Simulation summary

r2SCAN+rVV10 run on NaLiB₂O₄ (space group P2₁/c, No. 14) finished: incompressibility = 66 GPa
PBE run on FeSiS (space group P2₁/c, No. 14) finished: incompressibility = 150 GPa
r²SCAN run on CsNa₂H₃ (space group Immm, No. 71) finished: incompressibility = 17 GPa
r²SCAN run on h-ScRuSi finished: incompressibility = 170 GPa
r²SCAN run on Zr2Ni9Ir (space group P-4m2) finished: incompressibility = 211 GPa
r2SCAN+rVV10 run on Rb₇LiC₄₈Cl₈ (space group Pm, No. 6) finished: incompressibility = 85 GPa
r²SCAN run on GdPt₂Pb (space group P6₃/mmc, No. 194) finished: incompressibility = 120 GPa
r2SCAN+rVV10 run on TlAsS₂ (space group P1̄, No. 2), spin polarization neglected finished: incompressibility = 18 GPa
r²SCAN run on MgWPt6 (space group Fm-3m) finished: incompressibility = 261 GPa
PBE run on caustic soda (NaOH) (space group R3̄, No. 148) finished: incompressibility = 17 GPa
r²SCAN run on CaPt₄Be₄ (space group I4/mmm, No. 139) finished: incompressibility = 154 GPa
PBE run on disodium sulfate (Na₂SO₄) (space group I4̄2m, No. 121) finished: incompressibility = 30 GPa; vs measured: Na2SO4 (thenardite, Fddd): bulk modulus = 43.4 GPa (single crystal, 298 K, adiabatic)